Ga1 In1 O4 Zn1 (space group P2/m), V_O–Li_Zn, ordered rows of gallium and zinc, defect charge 0, total spin 1/2, oxygen site surrounded by 3 In and 1 Zn at 2.12 Å on average, pseudo-Cs symmetry / PBEsol on HSE06 geometries (remark: this charge is never the stable one) / total net spin on gallium atoms: 0.04 electrons / total net spin on indium atoms: 0.38 electrons / total net spin on lithium atoms: 0.03 electrons / total net spin on oxygen atoms: 0.52 electrons / total net spin on zinc atoms: 0.03 electrons